{"formula": "Y,Ce-codoped polar orthorhombic (Pca2_1) Hf₀.₅Zr₀.₅O₂ with Y on 6.25% and Ce on 3.12% of the cation sites and compensating vacancies on 1.56% of the O sites", "case": "no applied stress, random alloy modelled by one Zr₁₅Hf₁₄Y₂CeO₆₃ SQS, single-domain, axis convention: 1 the longest axis, 3 parallel to P on the fluorite-referenced branch", "xc": "HSE06 hybrid DFT", "remark": "not checked against measurements", "piezoelectric strain coefficient d33 [pm/V]": -1.4, "piezoelectric strain coefficient d31 [pm/V]": -3.0, "piezoelectric strain coefficient d32 [pm/V]": -2.2, "piezoelectric strain coefficient d15 [pm/V]": -2.7, "piezoelectric strain coefficient d24 [pm/V]": 6.9, "d33,f of a substrate-clamped film along the c axis [pm/V]": -2.98}
{"formula": "amorphous ZrO2 between TiN(001) electrodes with 5.2 more O per nm²", "case": "Zr atom (bonded to 7 O at 2.05 to 2.29 Å; 3.6 Å into the amorphous ZrO2 from the electrode's outer plane) in a stack", "xc": "r²SCAN ΔSCF", "remark": "atoms' shifts narrowly missed their lab check; one small model of the interface; the shift's zero is unsure by a few tenths of an eV", "Zr 3d core-electron binding energy shift (ΔCEBE), zeroed at the mean for amorphous ZrO₂ lying 3 to 5.5 Å from the metal [eV]": -0.23}
{"formula": "rutile TiO2 with 1 Al for Ti and 1 interstitial H in 8 formula units", "case": "lowest arrangement found, (110) film clamped to the lattice of SnO2, space group P1, the ideal rutile cell's axes a ≤ b", "xc": "DFT-LDA", "remark": "not checked against measurements; the cell is polar, so this may be a frozen ferroelectric's response; undoped rutile TiO2 comes out much too soft; includes local shifts around the defects", "ionic polarisation (point-charge model, formal valences) [μC/cm²]": 21.4}
{"formula": "an O vacancy in amorphous In-Ga-Zn oxide (In:Ga:Zn = 1:4:1)", "case": "mean over samples, Fermi level at the conduction band minimum, against ½O2", "xc": "HISS", "remark": "a learned potential made the glass; not checked against measurements", "E_f + Em (lowest formation energy, long-range migration barrier), q = +2 [eV]": 5.47}
{"formula": "Mo5Ge3", "sg": "I4/mcm", "case": "r2SCAN structure", "xc": "LAK", "(ρ₀λ)_a, constant mean free path [×10⁻¹⁶ Ω m²]": 18.5, "ρ₀λ product along c (constant mean free path approximation) [×10⁻¹⁶ Ω m²]": 14.1, "ρλ (constant λ, from direction-averaged σ) [×10⁻¹⁶ Ω m²]": 16.8}
{"formula": "cyclohexene adsorbed on α-cristobalite SiO2(101) with 4.9 single silanols per nm²", "case": "intact molecule, surface coverage 0.61 nm^-2", "xc": "HSE06-D3//r²SCAN+rVV10", "remark": "the same calculation in r2SCAN+rVV10 missed its lab check", "E_slab+ads − E_slab − E_ads,free [eV]": -0.66}
{"formula": "an extra N atom in amorphous Ti37Al27C36", "case": "in one cell, at the highest saddle of the easiest endless path, with nearby atoms Al 1.81, Al 1.89, Ti 1.89 Å away", "xc": "r2SCAN meta-GGA", "remark": "a learned potential made the glass", "partial charge on nitrogen from Bader analysis [e]": -2.08, "approximate volume change per added N atom [Å³]": 6.2, "maximum atomic displacement in the host (occurring for Al) [angstrom]": 0.40}
{"formula": "the reaction BCl* → B* + Cl* on Cu(111)", "xc": "rev-vdW-DF2", "remark": "not checked against measurements", "reaction energy relative to isolated adsorbed species, without coadsorbate interactions [eV]": 1.05}
{"formula": "[Pt(H₂O)₄]2+ in water", "case": "SP-4 geometry, singlet spin state", "xc": "B3LYP-D4/C-PCM with no outer waters", "d(Pt–OH2) [angstrom]": 2.040}
{"formula": "surface step ScI₃* + AlCl₂* → AlCl₂I* + ScI₂* on the Al/Sc-terminated (111) face of Al₃Sc", "xc": "harmonic transition-state theory on rev-vdW-DF2", "remark": "this method missed its lab check on barriers; the barrier may be too low, as DFT didn't follow the whole path; a lower minimum lies just before the saddle", "common logarithm of the rate constant of the forward reaction in s⁻¹ per site, at 200 °C and unit coverages": 4.6, "common logarithm of the rate constant of the forward reaction in s⁻¹ per site, at 300 °C and unit coverages": 6.2, "common logarithm of the rate constant of the forward reaction in s⁻¹ per site, at 400 °C and unit coverages": 7.3}
{"formula": "polar orthorhombic (Pca21) Hf₀.₅Zr₀.₅O₂ with Lu on 6.25% of the cation sites and compensating vacancies on 1.56% of the O sites", "case": "stress-free, Hf₁₅Zr₁₅Lu₂O₆₃ SQS supercell, one configuration", "xc": "DFT (PBEsol)", "remark": "not checked against measurements", "calculated E_gap (counting any defect levels) [eV]": 3.40}
{"formula": "amorphous InGaZnO₄ quenched at 3 K/ps", "case": "O atom (bonded to 2 In and 1 Zn; 3.86 Å from the defect) at an O vacancy holding one H (charge -1; as H on metal; the missing O was bonded to 2 Ga and 1 Zn; nearest metals Ga at 1.6 Å, Zn at 1.7 Å, Ga at 2.1 Å, Ga at 3.1 Å and Zn at 3.5 Å)", "xc": "HSE06 on r²SCAN geometries", "remark": "such values missed their lab check; a learned potential made the glass; it may ionize in a larger cell; metals trap two of the electrons, and in HSE06 such forms are almost never as stable as charge +1", "¹⁷O C_Q [MHz]": 5.75}
{"formula": "clean Ru(0001)", "case": "bis(ethylcyclopentadienyl)ruthenium adsorbed on a full inhibitor layer of pyridine (bound by pyridine → pyridine*; 2.5 per nm²), 1.57 nm² supercell", "xc": "transition-state theory on optB88-vdW//r²SCAN+rVV10", "remark": "not checked against measurements; with estimated vibrations", "activation energy of non-dissociative desorption at 250 °C (Arrhenius) [eV]": 0.95, "base-10 logarithm of the rate constant for desorption of the intact molecule in s⁻¹ at 150 °C": 6.9, "base-10 logarithm of the rate constant for desorption of the intact molecule in s⁻¹ at 250 °C": 9.1, "base-10 logarithm of the rate constant for desorption of the intact molecule in s⁻¹ at 350 °C": 10.5}
{"formula": "Si₂N₂O in non-crystalline form", "case": "reaction Si-O + HF → Si-F + H-O of one molecule with one Si-O bond, one typical bond, r = 1.64 Å, θ(Si–O–Si) = 122°, nearest neighbors of attacked Si: 1 O and 3 N, of leaving O: 2 Si", "xc": "transition-state theory on r²SCAN+rVV10", "remark": "not checked against measurements; a learned potential made the glass; other bonds change too; the highest of 2 saddles; the attacked bond doesn't fully break; a higher saddle may lie on the way; no tunnelling or back reaction", "log10(A/s⁻¹) at 25 °C (ZPE term included in A)": 12.3, "log10 rate coefficient (s⁻¹, molecule already at the bond, 400 °C)": 0.6, "reaction rate per bond at 400 °C in equilibrium with a gas reservoir at 1 bar (log10 of the value in s⁻¹)": -6.7, "log10(A/s⁻¹) at 400 °C (ZPE term included in A)": 12.4, "log10 rate coefficient (s⁻¹, molecule already at the bond, 900 °C)": 5.7, "reaction rate per bond at 900 °C in equilibrium with a gas reservoir at 1 bar (log10 of the value in s⁻¹)": -1.6}
{"formula": "the aqueous cleavage of the Si-O bond of Si(OH)3-OCH3 (a cluster model of deposited SiO2) by HF2⁻", "case": "3 further explicit waters, etchant at 1 mol/L, associative path", "xc": "ωB97M-V/C-PCM//B3LYP-D4", "remark": "this method missed its lab check; the change with temperature is unreliable", "log10(k_Eyring/s⁻¹) per bond at 80 °C with 1 mol/L etchant": 2.6}
{"formula": "a-TiO₂ (4.1 OH/nm²)", "case": "tetraisopropoxohafnium adsorbed, 1.46 nm² supercell", "xc": "r²SCAN+rVV10", "remark": "one patch of a glass that a learned potential made", "shortest adsorbate–surface O–Ti distance (O of the adsorbate, Ti of the surface) [angstrom]": 2.01, "shortest adsorbate–surface Hf–O distance (Hf of the adsorbate, O of the surface) [angstrom]": 2.21, "adsorption-induced elongation of the molecule's longest-stretched Hf-O bond [%]": 12, "Bader charge of the adsorbate [e]": 0.20}
{"formula": "amorphous In-Ga oxide (In:Ga = 2:1)", "case": "In atom (bonded to 6 O at 2.10 to 2.43 Å) (the lower in coupling of 2 such), defect-free, quenched sample 1", "xc": "r2SCAN meta-GGA", "remark": "such values missed their lab check, which had only other elements; a learned potential made the glass", "quadrupole coupling constant C_Q of ¹¹⁵In [MHz]": -263, "quadrupole asymmetry parameter η": 0.29}
{"formula": "the fcc Cu(111) / 4 atomic planes of CsCl-type RuAl(110) / fcc Cu(111) junction", "case": "listed from the bottom up, matched at 18:8:18 surface cells, strained by up to 1.6%, close-packed rows parallel, the two leads aligned", "xc": "r²SCAN + Landauer transport", "remark": "this method missed its lab check on sharp joins of pure metals; an idealized interface; it has moments that may be an artifact", "RA_↑ [fΩ m²]": 3.84, "AR_↓ [fΩ m²]": 3.84}
{"formula": "F on O's site in a stack of monoclinic HfO₂(010) between W(110) electrodes", "case": "in monoclinic HfO₂, 9.7 Å from the outermost electrode layer at interface 1, site with 3 Hf nearest neighbours, areal density 9.4×10¹³ cm⁻²", "xc": "r2SCAN meta-GGA", "remark": "one site in one model; not checked against measurements", "E_form (EF = electrode Fermi level, μ referenced to molecular F₂ and O₂) [eV]": 0.40}
{"formula": "amorphous oxide with a metal composition of In:Ga:Zn = 1:3:2", "case": "Zn atom (with a share of the trapped electrons; neighbours O at 1.98, 2.04 and 2.19 Å; nearest metal Ga at 2.37 Å; 2.45 Å from the defect) at interstitial H (charge -1; as a hydroxyl; nearest metals Ga at 2.3 Å, Zn at 2.5 Å, Ga at 2.8 Å, Zn at 2.8 Å and Ga at 2.9 Å)", "xc": "r2SCAN meta-GGA", "remark": "not checked against measurements; a learned potential made the glass; metals trap two of the electrons, and in HSE06 such forms are almost never as stable as charge +1; without the cell's charged background, about 0.2 eV higher per unit of positive charge; with the core hole its sign may differ", "Zn 1s BE shift (initial state only) vs. mean Zn BE of the defect-free film [eV]": 0.69, "initial-state chemical shift of the Zn 1s XPS binding energy from the same atom's defect-free value [eV]": -0.03}
{"formula": "amorphous Al2O3 with 7.2 OH per nm²", "case": "reaction C3H9OSi* + H* → C3H10OSi at a full inhibitor layer of hexamethyldisilazane (bound by SiMe3(NHSiMe3) + H* → SiC3H9* + SiC3H11N; 2.7 per nm²), 1.11 nm² cell", "xc": "ωB97M-V//r²SCAN+rVV10", "remark": "r2SCAN+rVV10 missed its lab check on layers' densities and losses; one patch of a glass that a learned potential made; the slab has a lower form", "activation energy (E_act) [eV]": 0.55, "E_rxn, adsorbed final state [eV]": 0.30, "reaction energy to the separated products [eV]": 1.49, "gaseous product desorption energy [eV]": 1.19}
{"formula": "am-In₂O₃", "case": "In atom (bonded to 5 O; to 6 O without the defect; 2.59 Å from the defect) at an O vacancy (charge +2; the missing O was bonded to 4 In; nearest metals In at 2.3 Å, In at 2.5 Å, In at 2.5 Å, In at 2.6 Å and In at 3.1 Å)", "xc": "r2SCAN meta-GGA", "remark": "not checked against measurements; a learned potential made the glass; without the cell's charged background, about 0.2 eV higher per unit of positive charge; with the core hole its sign may differ", "In 1s BE shift (initial state only) vs. mean In BE of the defect-free film [eV]": 0.20, "initial-state chemical shift of the In 1s XPS binding energy from the same atom's defect-free value [eV]": 0.18}
{"formula": "reaction Co(acac)3* + H* → Co(acac)2* + Hacac* on Co/Si-terminated CoSi(100)", "case": "Hacac: acetylacetone (enol), acac: acetylacetonate", "xc": "optB88-vdW//rev-vdW-DF2", "remark": "the same calculation in rev-vdW-DF2 missed its lab check; the saddle is only one stage's, and another may be higher; DFT didn't follow the whole path", "energy barrier measured from the isolated adsorbed reactants [eV]": 1.02}
{"formula": "ZrCl4 adsorbed on fluorinated rutile SnO2(110), with 4.7 terminal F and 4.7 bridging F per nm²", "case": "coverage 0.78 per nm², intact", "xc": "r²SCAN+rVV10", "remark": "partly dissociated, with a bond stretched by over 18%; a bond of the surface opens", "shortest bond from adsorbate Cl to surface Sn [angstrom]": 2.38, "shortest bond from adsorbate Zr to surface F [angstrom]": 2.10, "largest Zr-Cl bond length change, adsorbed minus free molecule [angstrom]": 0.539}
{"formula": "gaseous Li(OAc)", "case": "name: (acetato)lithium", "xc": "ωB97X-D3(BJ)", "Hirshfeld atomic charge of Li [e]": 0.59, "Hirshfeld charge on the acetato ligand [e]": -0.59}
{"formula": "AlN(10-10), with one F on each top Al and one H on each top N, after adsorbing 6.5 HF per nm²", "case": "removal of one surface atom as AlF3(g), 0.93 nm² surface cell", "xc": "HSE06//r²SCAN+rVV10", "remark": "not checked against measurements; a rebuilt layer, which a real surface needn't reach; an upper bound", "removal energy at the easiest site found, with any ligands taken from the surface [eV]": 2.68}
{"formula": "Si-terminated CoSi₂(111) with one Si atom in the surface plane replaced by Ir", "case": "Ir displaced from the lattice site after relaxation", "xc": "r²SCAN+rVV10 on rescaled rev-vdW-DF2 geometries", "remark": "the same calculation in rev-vdW-DF2 missed its lab check on pure metals; the thin clean slab is slightly more stable with its upper planes slid", "substitution energy E_sub (Ir on the Si site, elemental solid reference states) [eV]": 0.60, "energy of segregation from the corresponding site 6.1 Å deep to this site (negative if favorable) [eV]": 0.19}
{"formula": "molecular O₂ trapped interstitially in an amorphous In/Ga/Zn oxide, In:Ga:Zn = 1:3:6", "case": "cavity-adjacent position occupied in the 0 charge state by spin-triplet O₂, both O atoms uncoordinated by metal", "xc": "HSE06 (relaxed in HSE06)", "remark": "a learned potential made the glass; not checked against measurements, and a related check on crystals missed; one site in one model", "trap depth Ec − Et (0/-) [eV]": 1.12}
{"formula": "Ti(CH₃)Cl₂* → Ti(CH₃)Cl* + Cl* on the Al-terminated Al₃Ti(110) surface", "xc": "rev-vdW-DF2", "remark": "this method puts whole depositions too far uphill", "reaction energy relative to isolated adsorbed species, without coadsorbate interactions [eV]": 0.36}
{"formula": "Ru2Si", "sg": "Pnma", "case": "Si vacancy", "xc": "PBEsol + transition-state theory with r²SCAN vibrations", "remark": "the same calculation in r2SCAN missed its lab check on diffusion in compounds; its lowest form is Ru vacancy plus Ru on Si's site", "log10(D_defect,a / cm² s⁻¹) at 300 °C": -24.7}
{"formula": "Pca2_1 Hf₀.₅Zr₀.₅O₂ (100) slab in vacuum (4 cation layers)", "case": "P along c, Hf and Zr ordered on alternate planes, F substituted for 2 O per 26 Å² on each face, 2 F per O removed", "xc": "r²SCAN+rVV10", "remark": "not checked against measurements", "mean bond length of F bound to 1 cation (at the polarization's positive face) [Å]": 1.90, "mean Bader charge of F bound to 1 cation (at the polarization's positive face) [e]": -0.67, "avg. F bond length (F CN = 2, positive polar face) [angstrom]": 2.09, "⟨q_Bader⟩ of F_2c at the positive polar surface [e]": -0.73, "avg. O bond length (O CN = 3, positive polar face) [angstrom]": 2.12, "⟨q_Bader⟩ of O_3c at the positive polar surface [e]": -1.33}
{"formula": "MeOH adsorbed on Si(100)-(2×1), with one H on each dimer atom", "case": "coverage 0.85 per nm², intact", "xc": "RPBE-D3//r²SCAN+rVV10", "remark": "not checked against measurements", "E_slab+ads − E_slab − E_ads,free [eV]": -0.22}